Simulation summary

With DFT (r2SCAN), we obtain for intermetallic Pd$_{2}$CuZn [P4/mmm, #123] a plasma frequency ω$_{p}$ of 5.79 eV, an rms electron group velocity at E$_{F}$ of 9.92 ×10⁵ m/s, a resistivity–mean free path product (ρλ) of 14.9 ×10⁻¹⁶ Ω m², a minimum plasma frequency of 5.63 eV, a max. plasma freq. of 5.87 eV and an electrical resistivity times electron mean free path (ρ·λ) for transport along the best axis of 14.3 ×10⁻¹⁶ Ω m².
Calculations on intermetallic Pd$_{8}$Ag$_{2}$Al [C2/m, #12] with DFT (r2SCAN) yield a plasma frequency ω$_{p}$ of 4.10 eV, an rms electron group velocity at E$_{F}$ of 3.50 ×10⁵ m/s, a resistivity–mean free path product (ρλ) of 13.6 ×10⁻¹⁶ Ω m², a minimum plasma frequency of 3.54 eV, a max. plasma freq. of 4.55 eV and an electrical resistivity times electron mean free path (ρ·λ) for transport along the best axis of 11.9 ×10⁻¹⁶ Ω m².
With DFT (r2SCAN), we obtain for intermetallic Hf$_{2}$Cd [I4/mmm, #139] a plasma frequency ω$_{p}$ of 3.70 eV, an rms electron group velocity at E$_{F}$ of 4.56 ×10⁵ m/s, a resistivity–mean free path product (ρλ) of 17.4 ×10⁻¹⁶ Ω m², a minimum plasma frequency of 3.45 eV, a max. plasma freq. of 3.82 eV and an electrical resistivity times electron mean free path (ρ·λ) for transport along the best axis of 15.6 ×10⁻¹⁶ Ω m².
With DFT (r2SCAN), we obtain for MnRh5Pt6 [Immm] a plasma frequency ω$_{p}$ of 3.58 eV, an rms electron group velocity at E$_{F}$ of 2.46 ×10⁵ m/s, a resistivity–mean free path product (ρλ) of 10.5 ×10⁻¹⁶ Ω m², a minimum plasma frequency of 3.10 eV, a max. plasma freq. of 3.90 eV and an electrical resistivity times electron mean free path (ρ·λ) for transport along the best axis of 9.10 ×10⁻¹⁶ Ω m².
With DFT (r2SCAN), we obtain for Y3AgAu2In3 [P-62m] a plasma frequency ω$_{p}$ of 3.53 eV, an rms electron group velocity at E$_{F}$ of 5.87 ×10⁵ m/s, a resistivity–mean free path product (ρλ) of 24.1 ×10⁻¹⁶ Ω m², a minimum plasma frequency of 2.01 eV, a max. plasma freq. of 5.41 eV and an electrical resistivity times electron mean free path (ρ·λ) for transport along the best axis of 10.9 ×10⁻¹⁶ Ω m².
Calculations on La4RuPt2 [Pbam] with DFT (r2SCAN) yield a plasma frequency ω$_{p}$ of 2.39 eV, an rms electron group velocity at E$_{F}$ of 3.25 ×10⁵ m/s, a resistivity–mean free path product (ρλ) of 30.7 ×10⁻¹⁶ Ω m², a minimum plasma frequency of 2.32 eV, a max. plasma freq. of 2.42 eV and an electrical resistivity times electron mean free path (ρ·λ) for transport along the best axis of 29.5 ×10⁻¹⁶ Ω m².
Calculations on intermetallic HfZr$_{12}$Al$_{3}$ [P4/mmm, #123] with DFT (r2SCAN) yield a plasma frequency ω$_{p}$ of 2.77 eV, an rms electron group velocity at E$_{F}$ of 2.55 ×10⁵ m/s, a resistivity–mean free path product (ρλ) of 17.5 ×10⁻¹⁶ Ω m², a minimum plasma frequency of 2.32 eV, a max. plasma freq. of 2.97 eV and an electrical resistivity times electron mean free path (ρ·λ) for transport along the best axis of 15.2 ×10⁻¹⁶ Ω m².
With DFT (r2SCAN), we obtain for Sc2FeSnC [P4/mmm] a plasma frequency ω$_{p}$ of 2.76 eV, an rms electron group velocity at E$_{F}$ of 3.81 ×10⁵ m/s, a resistivity–mean free path product (ρλ) of 26.1 ×10⁻¹⁶ Ω m², a minimum plasma frequency of 2.59 eV, a max. plasma freq. of 2.83 eV and an electrical resistivity times electron mean free path (ρ·λ) for transport along the best axis of 24.0 ×10⁻¹⁶ Ω m².
Calculations on NbMoB (niobium molybdenum boride) [Cmcm, #63] with DFT (r2SCAN) yield a plasma frequency ω$_{p}$ of 4.52 eV, an rms electron group velocity at E$_{F}$ of 5.19 ×10⁵ m/s, a resistivity–mean free path product (ρλ) of 13.5 ×10⁻¹⁶ Ω m², a minimum plasma frequency of 4.37 eV, a max. plasma freq. of 4.64 eV and an electrical resistivity times electron mean free path (ρ·λ) for transport along the best axis of 13.1 ×10⁻¹⁶ Ω m².
With DFT (r2SCAN), we obtain for YCoRhSi$_{2}$ (yttrium cobalt rhodium silicide) [I$\bar{4}$m2, #119] a plasma frequency ω$_{p}$ of 4.06 eV, an rms electron group velocity at E$_{F}$ of 4.56 ×10⁵ m/s, a resistivity–mean free path product (ρλ) of 15.7 ×10⁻¹⁶ Ω m², a minimum plasma frequency of 3.48 eV, a max. plasma freq. of 5.03 eV and an electrical resistivity times electron mean free path (ρ·λ) for transport along the best axis of 11.3 ×10⁻¹⁶ Ω m².
Calculations on intermetallic La$_{4}$MgAg$_{3}$ [Pmmm, #47] with DFT (r2SCAN) yield a plasma frequency ω$_{p}$ of 3.57 eV, an rms electron group velocity at E$_{F}$ of 4.14 ×10⁵ m/s, a resistivity–mean free path product (ρλ) of 17.6 ×10⁻¹⁶ Ω m², a minimum plasma frequency of 3.22 eV, a max. plasma freq. of 3.88 eV and an electrical resistivity times electron mean free path (ρ·λ) for transport along the best axis of 14.8 ×10⁻¹⁶ Ω m².
Calculations on Y4IrAg3 [R-3m] with DFT (r2SCAN) yield a plasma frequency ω$_{p}$ of 4.47 eV, an rms electron group velocity at E$_{F}$ of 5.06 ×10⁵ m/s, a resistivity–mean free path product (ρλ) of 13.0 ×10⁻¹⁶ Ω m², a minimum plasma frequency of 4.23 eV, a max. plasma freq. of 4.59 eV and an electrical resistivity times electron mean free path (ρ·λ) for transport along the best axis of 12.4 ×10⁻¹⁶ Ω m².
With DFT (r2SCAN), we obtain for Ca2Rh4AlSi3 [P-4m2] a plasma frequency ω$_{p}$ of 4.19 eV, an rms electron group velocity at E$_{F}$ of 5.18 ×10⁵ m/s, a resistivity–mean free path product (ρλ) of 15.5 ×10⁻¹⁶ Ω m², a minimum plasma frequency of 3.41 eV, a max. plasma freq. of 4.53 eV and an electrical resistivity times electron mean free path (ρ·λ) for transport along the best axis of 12.7 ×10⁻¹⁶ Ω m².
With DFT (r2SCAN), we obtain for intermetallic V$_{3}$Al [P4/mmm, #123] a plasma frequency ω$_{p}$ of 2.73 eV, an rms electron group velocity at E$_{F}$ of 2.88 ×10⁵ m/s, a resistivity–mean free path product (ρλ) of 20.0 ×10⁻¹⁶ Ω m², a minimum plasma frequency of 1.45 eV, a max. plasma freq. of 3.18 eV and an electrical resistivity times electron mean free path (ρ·λ) for transport along the best axis of 14.7 ×10⁻¹⁶ Ω m².
With DFT (r2SCAN), we obtain for Sr$_{2}$Zn$_{4}$GaSi$_{3}$ (strontium zinc gallium silicide) [P$\bar{4}$m2, #115] a plasma frequency ω$_{p}$ of 4.42 eV, an rms electron group velocity at E$_{F}$ of 8.05 ×10⁵ m/s, a resistivity–mean free path product (ρλ) of 22.7 ×10⁻¹⁶ Ω m², a minimum plasma frequency of 1.59 eV, a max. plasma freq. of 5.30 eV and an electrical resistivity times electron mean free path (ρ·λ) for transport along the best axis of 16.3 ×10⁻¹⁶ Ω m².
With DFT (r2SCAN), we obtain for intermetallic ScV$_{2}$ [I4/mmm, #139] a plasma frequency ω$_{p}$ of 3.27 eV, an rms electron group velocity at E$_{F}$ of 2.36 ×10⁵ m/s, a resistivity–mean free path product (ρλ) of 11.7 ×10⁻¹⁶ Ω m², a minimum plasma frequency of 2.86 eV, a max. plasma freq. of 3.45 eV and an electrical resistivity times electron mean free path (ρ·λ) for transport along the best axis of 9.94 ×10⁻¹⁶ Ω m².
Calculations on intermetallic Fe$_{6}$CoPd$_{12}$ [R$\bar{3}$, #148] with DFT (r2SCAN) yield a plasma frequency ω$_{p}$ of 5.11 eV, an rms electron group velocity at E$_{F}$ of 4.77 ×10⁵ m/s, a resistivity–mean free path product (ρλ) of 13.5 ×10⁻¹⁶ Ω m², a minimum plasma frequency of 5.03 eV, a max. plasma freq. of 5.28 eV and an electrical resistivity times electron mean free path (ρ·λ) for transport along the best axis of 12.6 ×10⁻¹⁶ Ω m².
Calculations on Y3SeS2 [P-3m1] with DFT (r2SCAN) yield a plasma frequency ω$_{p}$ of 5.27 eV, an rms electron group velocity at E$_{F}$ of 7.03 ×10⁵ m/s, a resistivity–mean free path product (ρλ) of 13.6 ×10⁻¹⁶ Ω m², a minimum plasma frequency of 5.26 eV, a max. plasma freq. of 5.27 eV and an electrical resistivity times electron mean free path (ρ·λ) for transport along the best axis of 13.5 ×10⁻¹⁶ Ω m².
Calculations on Zr2RuGa3 [P63/mmc] with DFT (r2SCAN) yield a plasma frequency ω$_{p}$ of 2.40 eV, an rms electron group velocity at E$_{F}$ of 2.59 ×10⁵ m/s, a resistivity–mean free path product (ρλ) of 25.5 ×10⁻¹⁶ Ω m², a minimum plasma frequency of 1.91 eV, a max. plasma freq. of 3.14 eV and an electrical resistivity times electron mean free path (ρ·λ) for transport along the best axis of 18.0 ×10⁻¹⁶ Ω m².
With DFT (r2SCAN), we obtain for CaAuCd [Pnma] a plasma frequency ω$_{p}$ of 4.48 eV, an rms electron group velocity at E$_{F}$ of 6.39 ×10⁵ m/s, a resistivity–mean free path product (ρλ) of 17.0 ×10⁻¹⁶ Ω m², a minimum plasma frequency of 4.17 eV, a max. plasma freq. of 4.76 eV and an electrical resistivity times electron mean free path (ρ·λ) for transport along the best axis of 14.4 ×10⁻¹⁶ Ω m².
Calculations on ordered Hf$_{1.5}$Zr$_{0.5}$Zn [P4/mmm, #123] with DFT (r2SCAN) yield a plasma frequency ω$_{p}$ of 3.41 eV, an rms electron group velocity at E$_{F}$ of 3.59 ×10⁵ m/s, a resistivity–mean free path product (ρλ) of 16.8 ×10⁻¹⁶ Ω m², a minimum plasma frequency of 1.87 eV, a max. plasma freq. of 3.96 eV and an electrical resistivity times electron mean free path (ρ·λ) for transport along the best axis of 12.9 ×10⁻¹⁶ Ω m².
Calculations on intermetallic RuZn$_{3}$ [I4/mmm, #139] with DFT (r2SCAN) yield a plasma frequency ω$_{p}$ of 3.39 eV, an rms electron group velocity at E$_{F}$ of 5.82 ×10⁵ m/s, a resistivity–mean free path product (ρλ) of 25.9 ×10⁻¹⁶ Ω m², a minimum plasma frequency of 3.05 eV, a max. plasma freq. of 3.55 eV and an electrical resistivity times electron mean free path (ρ·λ) for transport along the best axis of 23.6 ×10⁻¹⁶ Ω m².
With DFT (r2SCAN), we obtain for Pd$_{14}$InTe (palladium indium telluride) [P4/mmm, #123] a plasma frequency ω$_{p}$ of 3.32 eV, an rms electron group velocity at E$_{F}$ of 2.82 ×10⁵ m/s, a resistivity–mean free path product (ρλ) of 14.4 ×10⁻¹⁶ Ω m², a minimum plasma frequency of 3.18 eV, a max. plasma freq. of 3.57 eV and an electrical resistivity times electron mean free path (ρ·λ) for transport along the best axis of 12.5 ×10⁻¹⁶ Ω m².
Calculations on TiSbTe4 [C2/m] with r²SCAN+rVV10 yield a plasma frequency ω$_{p}$ of 3.08 eV, an rms electron group velocity at E$_{F}$ of 4.54 ×10⁵ m/s, a resistivity–mean free path product (ρλ) of 25.5 ×10⁻¹⁶ Ω m², a minimum plasma frequency of 2.37 eV, a max. plasma freq. of 3.94 eV and an electrical resistivity times electron mean free path (ρ·λ) for transport along the best axis of 16.1 ×10⁻¹⁶ Ω m².
Calculations on intermetallic Ag$_{14}$AuZn [Amm2, #38] with DFT (r2SCAN) yield a plasma frequency ω$_{p}$ of 7.16 eV, an rms electron group velocity at E$_{F}$ of 11.5 ×10⁵ m/s, a resistivity–mean free path product (ρλ) of 11.7 ×10⁻¹⁶ Ω m², a minimum plasma frequency of 6.48 eV, a max. plasma freq. of 7.56 eV and an electrical resistivity times electron mean free path (ρ·λ) for transport along the best axis of 10.5 ×10⁻¹⁶ Ω m².
Calculations on PdPt$_{2}$B (palladium platinum boride) [Pnma, #62] with DFT (r2SCAN) yield a plasma frequency ω$_{p}$ of 4.48 eV, an rms electron group velocity at E$_{F}$ of 5.03 ×10⁵ m/s, a resistivity–mean free path product (ρλ) of 13.0 ×10⁻¹⁶ Ω m², a minimum plasma frequency of 3.41 eV, a max. plasma freq. of 5.21 eV and an electrical resistivity times electron mean free path (ρ·λ) for transport along the best axis of 9.58 ×10⁻¹⁶ Ω m².
With DFT (r2SCAN), we obtain for YRhSb$_{2}$ (yttrium rhodium antimonide) [P4/nmm, #129] a plasma frequency ω$_{p}$ of 4.27 eV, an rms electron group velocity at E$_{F}$ of 5.66 ×10⁵ m/s, a resistivity–mean free path product (ρλ) of 16.8 ×10⁻¹⁶ Ω m², a minimum plasma frequency of 2.95 eV, a max. plasma freq. of 4.80 eV and an electrical resistivity times electron mean free path (ρ·λ) for transport along the best axis of 13.6 ×10⁻¹⁶ Ω m².
Calculations on Ti₂Ir₅ZnB₂ [P4/mbm] with DFT (r2SCAN) yield a plasma frequency ω$_{p}$ of 2.23 eV, an rms electron group velocity at E$_{F}$ of 3.49 ×10⁵ m/s, a resistivity–mean free path product (ρλ) of 37.4 ×10⁻¹⁶ Ω m², a minimum plasma frequency of 0.68 eV, a max. plasma freq. of 3.74 eV and an electrical resistivity times electron mean free path (ρ·λ) for transport along the best axis of 14.0 ×10⁻¹⁶ Ω m².
With DFT (r2SCAN), we obtain for intermetallic BaMg$_{4}$Pd$_{2}$ [P4$_{2}$/mnm, #136] a plasma frequency ω$_{p}$ of 4.42 eV, an rms electron group velocity at E$_{F}$ of 6.52 ×10⁵ m/s, a resistivity–mean free path product (ρλ) of 17.6 ×10⁻¹⁶ Ω m², a minimum plasma frequency of 4.02 eV, a max. plasma freq. of 5.13 eV and an electrical resistivity times electron mean free path (ρ·λ) for transport along the best axis of 13.2 ×10⁻¹⁶ Ω m².
Calculations on Ba$_{5}$La$_{3}$Te$_{8}$ (barium lanthanum telluride) [R$\bar{3}$m, #166] with r²SCAN+rVV10 yield a plasma frequency ω$_{p}$ of 3.13 eV, an rms electron group velocity at E$_{F}$ of 5.96 ×10⁵ m/s, a resistivity–mean free path product (ρλ) of 30.9 ×10⁻¹⁶ Ω m², a minimum plasma frequency of 3.09 eV, a max. plasma freq. of 3.15 eV and an electrical resistivity times electron mean free path (ρ·λ) for transport along the best axis of 30.8 ×10⁻¹⁶ Ω m².
With DFT (r2SCAN), we obtain for K$_{3}$Ag$_{2}$F$_{7}$ (potassium silver fluoride) [Ccce, #68] a plasma frequency ω$_{p}$ of 2.43 eV, an rms electron group velocity at E$_{F}$ of 4.20 ×10⁵ m/s, a resistivity–mean free path product (ρλ) of 35.9 ×10⁻¹⁶ Ω m², a minimum plasma frequency of 0.10 eV, a max. plasma freq. of 2.99 eV and an electrical resistivity times electron mean free path (ρ·λ) for transport along the best axis of 23.8 ×10⁻¹⁶ Ω m².
With DFT (r2SCAN), we obtain for intermetallic MnNi$_{5}$ [P4/mmm, #123] a plasma frequency ω$_{p}$ of 2.82 eV, an rms electron group velocity at E$_{F}$ of 1.84 ×10⁵ m/s, a resistivity–mean free path product (ρλ) of 13.4 ×10⁻¹⁶ Ω m², a minimum plasma frequency of 1.77 eV, a max. plasma freq. of 3.22 eV and an electrical resistivity times electron mean free path (ρ·λ) for transport along the best axis of 10.2 ×10⁻¹⁶ Ω m².